Simulation summary

Ca<sub>4</sub>Mg<sub>3</sub>CoS<sub>8</sub> (No. 42); DFT-PBEsol (remark: doubtful); conduction-band effective mass 1.28 mₑ
YScIrZn(110) (No. 216), d<sub>slab</sub> = 9.5 Å; DFT-PBEsol; vacuum work function 3.38 eV
Nb<sub>2</sub>Ni<sub>2</sub>GeSi(110) (No. 26), d<sub>slab</sub> = 9.8 Å; HSE12s; theoretical energy band gap 0.00 eV
CdZn<sub>2</sub>Te<sub>3</sub>(010) (No. 44), d<sub>slab</sub> = 6.6 Å; DFT (LDA); VBM depth below vacuum 5.47 eV
Mn<sub>2</sub>ReCdGe<sub>2</sub> (No. 66); DFT-PBEsol; electronic density of states near the Fermi level (within about 0.4 eV) 0.822 states/eV per atom; spin polarization near the Fermi level 2.88 %; G<sub>H</sub> 68.38 GPa; Young's modulus (Voigt–Reuss–Hill average) 174.4 GPa; largest normal-mode wavenumber at the simulation cell's Brillouin-zone center 297.2 cm^-1; maximum spin magnetic moment on a single atom 2.369 μB
Ag<sub>3</sub>NO<sub>3</sub>Se (No. 161), phosphorus-on-nitrogen substitution (P<sub>N</sub>), 1 in every 4 substituted; r²SCAN+D3(BJ)-ATM; energy of substitution -1.13 eV
Pt<sub>5</sub>S<sub>2</sub>Se<sub>6</sub>Te<sub>2</sub> (No. 1); r²SCAN+D3(BJ); electronic density of states near the Fermi level (within about 0.4 eV) 0.233 states/eV per atom
MAX-phase Ti<sub>2</sub>GaN, antimony-on-titanium substitution (Sb<sub>Ti</sub>), 1 in every 16 substituted; DFT (r2SCAN); a 3.010 angstrom; c-axis lattice parameter 13.60 angstrom; average nearest-neighbor distance at the 3-coordinate dopant site 2.600 angstrom; per-atom volume change ΔV/V<sub>0</sub> 3.482 %
RbDyO<sub>2</sub> (No. 166); SOGGA; total magnetic moment per atom 1.25 μB/atom
MgPt<sub>2</sub>In (No. 139), neutral platinum on the magnesium site (Pt<sub>Mg</sub>), 32 atoms per supercell; optB88-vdW; electronic density of states near the Fermi level (within about 0.4 eV) 0.295 states/eV per atom
La<sub>2</sub>SnO<sub>5</sub>(010) (No. 55), d<sub>slab</sub> = 9.7 Å; DFT (r2SCAN); surface formation energy 1.36 J m⁻²
Hf<sub>2</sub>NbCr<sub>2</sub>C<sub>5</sub> (No. 160); DFT (r2SCAN); electronic density of states near the Fermi level (within about 0.4 eV) 0.298 states/eV per atom; spin polarization near the Fermi level 40.40 %; maximum spin magnetic moment on a single atom 2.137 μB